Simulation summary

With transition-state theory on rev-vdW-DF2//r2SCAN+rVV10, we obtain for the reaction Al(iBu)3 → Al(iBu)2* + iBu* (Al(iBu)3 = triisobutylaluminium) at a full inhibitor layer of butanethiol (bound by BuSH → C4H9S* + ½ H2; 6.1 per nm²), less one molecule per cell, on clean W(110) surface (1.48 nm² cell, gas at 10 Pa) (remark: not checked against measurements; from a constrained structure, not a true saddle; the final products' energy is unknown; the inhibitors move aside, over an unknown barrier; the reference layer relaxed to a lower form; with estimated vibrations) a log10 of the net rate per site in s⁻¹ at 150 °C, for this reaction in the absence of competing ones of -75.4, a log10 of the net rate per site in s⁻¹ at 250 °C, for this reaction in the absence of competing ones of -61.7 and a log10 of the net rate per site in s⁻¹ at 350 °C, for this reaction in the absence of competing ones of -52.4.
Calculations on the reaction GaMe3 → GaMe2* + Me* (GaMe3 = trimethylgallium) at a full inhibitor layer of aniline (bound by aniline → C6H6N* + ½ H2; 4.5 per nm²) on bare TiN(100) (1.78 nm² cell, gas at 10 Pa) with transition-state theory on rev-vdW-DF2//r2SCAN+rVV10 (remark: not checked against measurements; from a constrained structure, not a true saddle; with estimated vibrations) yield a log10 of the rate constant from the adsorbed state in s⁻¹ at 250 °C of -11.6.
Calculations on (cyclopentadienyl)tris(dimethylamido)hafnium adsorbed on α-cristobalite SiO2(101) with 4.9 single silanols per nm² (1.63 nm² cell) with optB88-vdW//r2SCAN+rVV10 (remark: not checked against measurements) yield a molecular E$_{ads}$, negative for exothermic adsorption of -1.29 eV.
With ωB97M-V//r2SCAN+rVV10, we obtain for the reaction Hf(OtBu)4 → Hf(OtBu)3* + OtBu* (Hf(OtBu)4 = tetrakis(tert-butoxo)hafnium) on non-crystalline Al$_{2}$O$_{3}$ with an areal fluorine density of 7.2 atoms nm⁻² (2.22 nm² cell) (remark: r2SCAN+rVV10 missed its lab check on barriers; a higher saddle may lie on the way; an unconfirmed saddle; includes a rearrangement of the surface; one patch of a glass that a learned potential made; the slab has a lower form) a reaction barrier from the adsorbed state of 0.23 eV.
With r2SCAN+rVV10, we obtain for the reaction C4H11OSi* → CH3* + C3H8OSi* at a full inhibitor layer of methoxytrimethylsilane (bound by SiMe3(OMe) → SiC4H11O* + ½ H2; 2.6 per nm²) on clean Mo(110) surface (1.54 nm² cell) (remark: this method missed its lab check on layers' densities and losses; other bonds change too; the products may lie far above their lowest places) a ΔE$_{rxn}$ (adsorbed products) of 0.06 eV.
Calculations on the reaction Ru(EtCp)2 → C14H17Ru* + H* (by C-H scission, with the H going to the surface's N; Ru(EtCp)2 = bis(ethylcyclopentadienyl)ruthenium) on bare tetragonal W$_{2}$N(001), β-Mo$_{2}$N-type (1.46 nm² cell, gas at 10 Pa) with transition-state theory on rev-vdW-DF2//r2SCAN+rVV10 (remark: this method missed its lab check on sticking probabilities; crowded by its periodic images; its electronic state is in doubt; the adsorbed molecule has a nearly broken bond; the slab has a lower form; with estimated vibrations) yield a log10 of the rate constant from the adsorbed state in s⁻¹ at 250 °C of -3.9.
With HSE06-D3(BJ)//r2SCAN+rVV10, we obtain for the reaction N-H* + MoCl5 → N-MoCl4* + HCl on aminated monoclinic HfO2(001), with 3.8 bridging NH2 and 3.8 bridging OH per nm² (1.06 nm² cell) (remark: not checked against measurements; other bonds change too; the slab has a lower form) a reaction energy before product desorption, relative to the separated reactants of -2.95 eV, an overall energy change of reaction from isolated reactants to isolated products of -2.35 eV and a desorption energy of the gaseous by-product of 0.59 eV.
With transition-state theory on rev-vdW-DF2//r2SCAN+rVV10, we obtain for the reaction N-H* + MoOCl4 → N-MoOCl3* + HCl on Si(100)-(2×1), with one NH2 and one H on each dimer, and every NH2 on the same side of the row (1.18 nm² cell, gas at 10 Pa) (remark: this method missed its lab check on sticking probabilities; an electron probably moves on adsorption; the adsorbed by-product has given its proton to another atom; the path was followed in a higher electronic state) a log10 of the net rate per site in s⁻¹ at 150 °C, for this reaction in the absence of competing ones of 4.2, a log10 of the net rate per site in s⁻¹ at 250 °C, for this reaction in the absence of competing ones of 4.1, a log10 of the net rate per site in s⁻¹ at 350 °C, for this reaction in the absence of competing ones of 3.7 and a log10 of the net rate per site in s⁻¹ at 450 °C, for this reaction in the absence of competing ones of 3.1.
Calculations on the reaction O-H* + hexyne → O-(hexyne·H)* (hexyne = 3-hexyne) on Ru(0001) surface covered by disordered RuO$_{2}$ with 3.8 OH/nm² (Ru native-oxide model) (1.57 nm² cell) with r2SCAN+rVV10 (remark: a structure isn't fully relaxed; one patch of a glass that a learned potential made; other bonds change too) yield a length of the new H-C bond in the product of 1.09 Å and a length of the new C-O bond in the product of 1.34 Å.
Calculations on the reaction Ru(tmm)(CO)3 → Ru(tmm)(CO)2* + CO (Ru(tmm)(CO)3 = tricarbonyl(trimethylenemethane)ruthenium) at a full inhibitor layer of bis(dimethylamino)dimethylsilane (bound by SiMe2(NMe2)2 + H* → SiC4H12N* + C2H7N; 2.0 per nm²) on amorphous MoO3 with 4.1 OH per nm² (a model of molybdenum's native oxide) (1.46 nm² cell) with optB88-vdW//r2SCAN+rVV10 (remark: not checked against measurements; a structure isn't fully relaxed; from a constrained structure, not a true saddle; one patch of a glass that a learned potential made) yield a transition-state energy relative to the separated reactants of 1.10 eV, a reaction barrier from the adsorbed state of 1.86 eV and a shift of the transition-state energy by the inhibitor, inhibited less uninhibited surface, each at its best site of 0.62 eV.
With r2SCAN+rVV10, we obtain for the reaction N-H* + Hf(NMe2)4 → N-Hf(NMe2)3* + HNMe2 (Hf(NMe2)4 = tetrakis(dimethylamido)hafnium) at a full inhibitor layer of benzoic acid (bound by PhCOOH + NH2* → C7H5O2* + NH3; 4.3 per nm²), less one molecule per cell, on amorphous Si$_{3}$N$_{4}$ with 4.3×10¹⁴ cm⁻² NH$_{2}$ and 4.3×10¹⁴ cm⁻² NH (1.16 nm² cell) (remark: not checked against measurements; its edge-sharing tetrahedra may be unusually reactive; one patch of a glass that a learned potential made; the slab has a lower form) a reaction energy before product desorption, relative to the separated reactants of 2.27 eV and an overall energy change of reaction from isolated reactants to isolated products of 0.76 eV.
Calculations on the reaction [C4H9S]* + Ru(chd)(CO)3 → [C4H9S]Ru(chd)(CO)2* + CO (Ru(chd)(CO)3 = tricarbonyl(1,3-cyclohexadiene)ruthenium) at a full inhibitor layer of butanethiol (bound by BuSH → C4H9S* + ½ H2; 6.1 per nm²) on clean Cu(111) surface (1.48 nm² cell, gas at 10 Pa) with transition-state theory on r2SCAN+rVV10 (remark: not checked against measurements; from a constrained structure, not a true saddle; with estimated vibrations) yield a log10 A (s⁻¹), reaction from the adsorbed state, 250 °C of 12.5 and a log10 of the rate constant from the adsorbed state in s⁻¹ at 250 °C of -58.5.
Calculations on the reaction Ru(EtCp)2 → C14H17Ru* + H* (by C-H scission; Ru(EtCp)2 = bis(ethylcyclopentadienyl)ruthenium) at a full inhibitor layer of aniline (bound by aniline → C6H6N* + ½ H2; 3.3 per nm²) on clean Ru(10$\bar{1}$0) surface (0.92 nm² cell, gas at 10 Pa) with transition-state theory on rev-vdW-DF2//r2SCAN+rVV10 (remark: not checked against measurements; crowded by its periodic images; its electronic state is in doubt; r2SCAN+rVV10's magnetism here may be an artefact; the inhibitors move aside, over an unknown barrier; with estimated vibrations) yield a k$_{B}$ T² d ln k/dT for the reaction from the adsorbed state at 250 °C of 1.93 eV and a log10 of the rate constant from the adsorbed state in s⁻¹ at 250 °C of -5.0.
With transition-state theory on r2SCAN+rVV10, we obtain for the reaction C4H12NSi* → CH3* + C3H9NSi* at a full inhibitor layer of bis(dimethylamino)dimethylsilane (bound by SiMe2(NMe2)2 → SiC4H12N* + C2H6N*; 1.3 per nm²) on pristine cubic TaN(100), distorted (1.54 nm² cell) (remark: this method missed its lab check on layers' densities and losses; a structure isn't fully relaxed; faster ways of decomposing weren't searched; its electronic state is in doubt; the ideal slab's distortion is peculiar to this cell; the product can fall back, so it assumes a further step that takes 1 s; the products may lie far above their lowest places; with estimated vibrations) a log10 of the net rate per site in s⁻¹ at 150 °C, for this reaction in the absence of competing ones of -5.3, a log10 of the net rate per site in s⁻¹ at 250 °C, for this reaction in the absence of competing ones of -3.2, a log10 of the net rate per site in s⁻¹ at 350 °C, for this reaction in the absence of competing ones of -2.8 and a log10 of the net rate per site in s⁻¹ at 450 °C, for this reaction in the absence of competing ones of -2.5.
With transition-state theory on optB88-vdW//r2SCAN+rVV10, we obtain for the reaction aniline → NHPh* + H* (by N-H scission) on bare CoSi$_{2}$(111) with the surface stacking sequence Si/Co/Si (1.10 nm² cell, gas at 10 Pa) (remark: r2SCAN+rVV10 missed its lab check on sticking probabilities; with estimated vibrations) a k$_{B}$ T² d ln k/dT for the reaction from the adsorbed state at 250 °C of 0.76 eV, a log10 of the rate constant from the adsorbed state in s⁻¹ at 250 °C of 5.9, a log k$_{b}$ (base 10, backward reaction, s⁻¹) at 250 °C of 2.0 and a log10 of the reaction probability per surface collision at 250 °C of -2.8.
With r2SCAN+rVV10, we obtain for the reaction HfCl4 → HfCl3* + Cl* at a full inhibitor layer of butanethiol (bound by BuSH + OH* → C4H9S* + H2O; 5.8 per nm²), less one molecule per cell, on hydroxylated hexagonal La2O3(0001), with 10.0 OH per nm² (1.20 nm² cell) (remark: other bonds change too; the inhibitors move aside, over an unknown barrier; the slab has a lower form; the surface has many forms, and lower ones may exist) a reacting Hf–O bond distance at the saddle point of 2.08 Å, a reacting Cl–La bond distance at the saddle point of 2.89 Å, a reacting Hf–Cl bond distance at the saddle point of 3.43 Å and a reacting O–La bond distance at the saddle point of 4.04 Å.
Calculations on tricarbonyl(trimethylenemethane)ruthenium adsorbed on a full inhibitor layer of butylphosphonic acid (bound by BuPO3H2 + OH* → PC4H10O3* + H2O; 4.7 per nm²), less one molecule per cell, on amorphous Ta$_{2}$O$_{5}$ surface with an OH density of 4.7 nm⁻² (1.27 nm² cell) with r2SCAN+rVV10 (remark: one patch of a glass that a learned potential made; the reference layer relaxed to a lower form; the slab has a lower form) yield a closest O···H contact, O of the molecule to H of an inhibitor of 2.14 Å, a z-position of the precursor Ru relative to the top heavy atom of the undisturbed layer of 0.3 Å and a total Bader charge of the adsorbed molecule of 0.00 e.
With rev-vdW-DF2//r2SCAN+rVV10, we obtain for MoO2Cl2 adsorbed on a full inhibitor layer of butanethiol (bound by BuSH → C4H9S* + ½ H2; 5.7 per nm²), less one molecule per cell, on clean Ir(111) surface (1.59 nm² cell) (remark: not checked against measurements; the adsorbed precursor is ionized, so this holds only at about one per cell) a molecular E$_{ads}$, negative for exothermic adsorption of -0.81 eV.
Calculations on the reaction Mo(PhEt)* + H2 → Mo(H2)* + PhEt (with the co-reactant's H-H bond parted) on hydroxylated monoclinic ZrO2(-111), with 4.5 bridging OH per nm², carrying the product of Mo(PhEt)2 → Mo(PhEt)* + PhEt (1.33 nm² cell) with ωB97M-V//r2SCAN+rVV10 (remark: not checked against measurements; a lower path may exist; a spin crossing wasn't calculated; the precursor's own reaction is doubtful; the products lie above the transition state; the saddle covers only an earlier part of the step) yield a transition-state energy relative to the separated reactants of 0.09 eV.
Calculations on MoO2Cl2 adsorbed on GaN(0001) with three OH and one H$_{2}$O per four surface Ga atoms (1.05 nm² cell, gas at 10 Pa) with transition-state theory on r2SCAN+rVV10 (remark: not checked against measurements; includes a rearrangement of the surface; the polar slab has an unscreened field; the slab has a lower form) yield a log10(θ) at adsorption-desorption equilibrium for the intact molecule, 250 °C, reactions ignored of -0.4.
Calculations on the reaction Ru(acac)2* + H2 → RuH(acac)* + Hacac on amorphous TiO2 with 4.1 OH per nm², carrying the product of O-H* + Ru(acac)3 → O-Ru(acac)2* + Hacac (1.46 nm² cell, gas at 10 Pa) with transition-state theory on HSE06-D3(BJ)//r2SCAN+rVV10 (remark: not checked against measurements; one patch of a glass that a learned potential made; the precursor's own reaction is doubtful; the saddle covers only part of the step) yield a log10 of the net rate per site in s⁻¹ at 150 °C, for this reaction in the absence of competing ones of -13.1, a log10 of the net rate per site in s⁻¹ at 250 °C, for this reaction in the absence of competing ones of -9.9, a log10 of the net rate per site in s⁻¹ at 350 °C, for this reaction in the absence of competing ones of -7.8 and a log10 of the net rate per site in s⁻¹ at 450 °C, for this reaction in the absence of competing ones of -6.2.
With r2SCAN+rVV10, we obtain for the reaction MoO2Br* + H2 → MoHO2* + HBr on Cu$_{2}$O(100) with 5.6 μ-OH per square nanometre (modelling native copper oxide) carrying the O-MoO$_{2}$Br* from O-H* + MoO$_{2}$Br$_{2}$ → O-MoO$_{2}$Br* + HBr (1.43 nm² cell) a length of the new Mo-H bond in the product of 1.72 Å.
Calculations on the reaction Hf(NMe2)4 → Hf(NMe2)3* + NMe2* (Hf(NMe2)4 = tetrakis(dimethylamido)hafnium) at a full inhibitor layer of butylphosphonic acid (bound by BuPO3H2 → PC4H10O3* + ½ H2; 4.8 per nm²), less one molecule per cell, on clean Pt(111) surface (1.67 nm² cell, gas at 10 Pa) with transition-state theory on r2SCAN+rVV10 (remark: not checked against measurements; a surface atom is drawn up, over an unknown barrier; from a constrained structure, not a true saddle; the reference layer relaxed to a lower form; with estimated vibrations) yield a log10 A (s⁻¹), reaction from the adsorbed state, 250 °C of 11.7 and a log10 of the rate constant from the adsorbed state in s⁻¹ at 250 °C of -28.5.